At the isotropic Eliashberg theory in r2SCAN level, Pd₅Ge [C2/m, no. 12] shows a r2SCAN-based isotropic Migdal–Eliashberg critical temperature corrected for spin-orbit interaction where applicable of 0.0 K.
According to r2SCAN+rVV10, BaGeTeO₆ [P312, no. 149] has a net magnetic moment μ of 0.00 μB/atom.
According to HSE06 hybrid DFT, Na₄TiO₄ [P1̄, no. 2] has a theoretical electronic band gap of 4.95 eV.
According to HSE06 hybrid DFT, α-Li₂O has a theoretical direct band gap of 7.16 eV.
At the harmonic phonons in HSE06 (with PBEsol+U's Born charges) level, Ge₂VO₆ [P4₂/mnm, no. 136] (element: V) shows a HSE06 frequency of the softest zone-centre optic mode (negative when imaginary) of 156 1/cm, a highest Γ-point phonon frequency without LO-TO splitting (HSE06) of 854 1/cm, a phonon ω_min over cell-doubling q (HSE06, < 0 if imaginary) of 93 1/cm, a wavenumber of the largest imaginary mode at the HSE06 level (written as negative, 0 if absent) of 0 1/cm, a maximum phonon frequency (HSE06) of 856 1/cm and an average vibrational frequency calculated with the HSE06 hybrid functional of 446 1/cm.
According to HSE06 hybrid DFT, ordered Mg₀.₅Zn₀.₅O [P3m1, no. 156] (temperature: 300) has a lattice thermal conductivity along the most conductive direction at 300 K from the Boltzmann transport equation with HSE06 of 55.18 W/(m·K), an isotropic average of κ_l at 300 K in the absence of isotopic disorder (HSE06 Boltzmann transport calculation) of 53.94 W/(m·K), a relative contribution of four-phonon processes to the scattering of heat-carrying modes at 300 K, from the Boltzmann transport equation with HSE06 of 6.0 %, a mean free path above which phonons carry half of the heat at 300 K (Boltzmann transport, HSE06) of 98.3 nm, a BTE-calculated a-axis lattice thermal conductivity κ_L at T = 300 K at the HSE06 level of 55.18 W/(m·K) and a lattice thermal conductivity along the b axis at 300 K from the Boltzmann transport equation with HSE06 of 55.18 W/(m·K).
At the r2SCAN+U level, CaV₂(PO₄)₂F₂ [C2, no. 5] shows a mass density of 3.37 g/cm³ and an E_compound − E_competing phases of 25 meV per atom.
According to r2SCAN meta-GGA, the (114) surface of NbNi₅Cu₂ [I4/mmm, no. 139] (no spin) has a workfunction of 4.91 eV.